We ran PBE on orthorhombic Ta3Al5 (Pmmm) and found that its largest Ta–ligand distance in the first coordination shell is 3.015 Å.